DFT results

Calculations on Mo2Ru3RhSi2 (I4mm, tetragonal) with MS-PBEl yield a volume per atom of 13.4 A^3/atom.